crystal	symmetry	case	functional	remark	surface formation energy [J m⁻²]	lab value
white tin (tin)	-	(100) face, 5.9 Å film	SevenNet-l3i5 (machine-learned potential)	-	0.21	Sn (I41/amd): mean surface energy = 0.685 J/m² (at the melting point)
monoclinic ordered Ga$_{0.75}$Al$_{0.25}$P$_{0.25}$As$_{0.75}$(010) slab	Cm	4.0 Å film	PET-OMat-S (machine-learned potential)	-	0.50	-
epsilon-cobalt monosilicide(001) slab	-	8.8 Å film	DFT (PBEsol)	-	2.25	-
orthorhombic titanium monosilicide(010) slab	Cmmm	8.4 Å film	DFT (PBE)	-	1.16	-
tetragonal Fe$_2$Co$_3$Al(110) slab	P4/mmm	8.1 Å film	PET-OMat-S (machine-learned potential)	-	2.21	-
Ni2GeSi	Pmn21	(100) surface, 10.2 Å film	DFT (PBE)	-	1.57	-
cubic CoNi(001) slab	Fd$\bar{3}$m	6.9 Å film	EAM (force field)	-	1.98	-
orthorhombic Na$_3$AlGeSe(010) slab	Ima2	13.8 Å film	PBEsol+D3(BJ)	doubtful: it includes the strain energy of another functional's geometry	0.51	-
MoP	P-6m2	(11-20) surface, 4.8 Å film	DFT (PBE)	doubtful: it includes the strain energy of another functional's geometry	2.25	-
tetragonal TiVO$_4$(100) slab	I$\bar{4}$m2	3.8 Å film	DFT (PBE)	-	0.38	-
HfPdBi	I4mm	(110) surface, 14.3 Å film	DFT (PBE)	-	0.98	-
rhombohedral InGaNSb(11$\bar{2}$0) slab	R3m	3.9 Å film	DFT (PBEsol)	-	0.31	-
tetragonal Pb$_3$SeTe$_2$(110) slab	I4/mmm	9.5 Å film	AM05	doubtful: it includes the strain energy of another functional's geometry	0.23	-
monoclinic BaSeS(010) slab	Cc	4.9 Å film	DFT (PBE)	-	0.35	-
trigonal AuAlSn$_2$(11$\bar{2}$0) slab	P$\bar{3}$m1	9.0 Å film	MACE-MPA-0 (machine-learned potential)	-	0.50	-
Sr2MgB2O6	C2/m	(100) surface, 11.8 Å film	PET-MAD-S 1.6 (machine-learned potential)	-	1.07	-
Cd3ZnSe4	P3m1	(11-20) surface, 6.3 Å film	DFT (PBEsol)	-	0.31	-
m-zirconia(001) slab	-	5.2 Å film	DFT (PBE)	doubtful: it includes the strain energy of another functional's geometry	1.04	ZrO2 (monoclinic, P21/c): mean surface energy = 2.9 J/m² (surface enthalpy, hydrated surface, averaged over facets, calorimetry on nanoparticles)
hexagonal niobium phosphide(11$\bar{2}$0) slab	P$\bar{6}$m2	10.0 Å film	PET-MAD-S 1.6 (machine-learned potential)	-	2.50	-
BeGeAs2	R3m	(11-20) surface, 5.8 Å film	DFT (PBE)	-	0.73	-
GeS2	P3221	(10-11) surface, 8.0 Å film	DFT (PBEsol)	-	0.46	-
BaSrCuO2Br	R3m	(11-20) surface, 6.1 Å film	DFT (LDA)	-	0.68	-
monoclinic indium oxide(100) slab	C2/m	17.4 Å film	DFT (PBEsol)	-	0.88	-
trigonal Pb$_3$S$_2$Se(10$\bar{1}$0) slab	P$\bar{3}$m1	11.0 Å film	SevenNet-0 (machine-learned potential)	-	0.28	-